* amorphous InGaZnO4 of low density (4.75 g/cm³), O atom (bonded to 1 In and 2 Ga; 2.83 Å from the defect) at an O vacancy holding one H (charge +1; as H on metal; the missing O was bonded to 2 In, 1 Ga and 1 Zn; nearest metals Zn at 2.1 Å, Ga at 2.2 Å, In at 2.6 Å, In at 2.7 Å and Ga at 3.3 Å): r2SCAN (remark: such values missed their lab check; a learned potential made the glass) quadrupole coupling C_Q of ¹⁷O 3.52 MHz, field-gradient asymmetry η 0.32